First-principles data

amorphous HfO2 with 6.7 OH/nm², reaction O-H* + Mo(cht)(CO)3 → O-Mo(CO)3(cht·H)* (Mo(cht)(CO)3 = tricarbonyl(cycloheptatriene)molybdenum), 1.19 nm² supercell
functional: HSE06-D3(BJ)//r²SCAN+rVV10
remark: not checked against measurements; one patch of a glass that a learned potential made
energy change from isolated reactants to adsorbed products, surface annealed: -0.68 eV

clean TiN(100), reaction [CHO2]* + Mo(CO)6 → [CHO2]Mo(CO)5* + CO at a full inhibitor layer of HCOOH (bound by HCOOH → CHO2* + ½ H2; 5.6 per nm²), 1.78 nm² supercell
functional: rev-vdW-DF2//r²SCAN+rVV10
remark: not checked against measurements
ΔE_rxn (separated reactants → adsorbed products): 1.00 eV
overall reaction energy, separated reactants to separated products: 1.19 eV

methylated a-SiO2 (SiOCH model) with 2.8 Si-CH3 and 1.4 OH per nm², reaction [C7H18NO2Si]* + Ru(tmm)(CO)3 → [C7H18NO2Si]Ru(tmm)(CO)2* + CO (Ru(tmm)(CO)3 = tricarbonyl(trimethylenemethane)ruthenium) at a full inhibitor layer of (3-aminopropyl)triethoxysilane (bound by APTES + H* → SiC7H18NO2* + C2H6O; 0.7 per nm²), 1.45 nm² supercell
functional: HSE06-D3(BJ)//r²SCAN+rVV10
remark: not checked against measurements; one patch of a glass that a learned potential made; the slab may have a lower form
ΔE_rxn (separated reactants → adsorbed products): 0.14 eV
overall reaction energy, separated reactants to separated products: 0.34 eV

bare Cu(111), reaction C8H17S* + H2 → OctSH + H* at a full inhibitor layer of 1-octanethiol (bound by OctSH → C8H17S* + ½ H2; 6.1 per nm²), 1.48 nm² cell
functional: optB88-vdW//r²SCAN+rVV10
remark: r2SCAN+rVV10 missed its lab check on layers' densities and losses
ΔE_rxn (separated reactants → adsorbed products): 0.77 eV
overall reaction energy, separated reactants to separated products: 2.60 eV
annealed-surface reaction energy, separated reactants to separated products: 2.39 eV
energy required to desorb the gaseous product: 1.84 eV